{"formula": "bare Ru(0001) surface", "case": "reaction CCTBA → C12H9Co2O6* + H* (by C-H scission; CCTBA = dicobalt hexacarbonyl tert-butylacetylene) at a full inhibitor layer of aniline (bound by aniline → C6H6N* + ½ H2; 1.9 per nm²), surface cell area 1.57 nm²", "xc": "r2SCAN+rVV10", "remark": "other bonds change too; the inhibitors move aside, over an unknown barrier", "Bader charge of the reacting C atom at the transition state [e]": -0.55, "Bader charge of the reacting H atom at the transition state [e]": -0.02}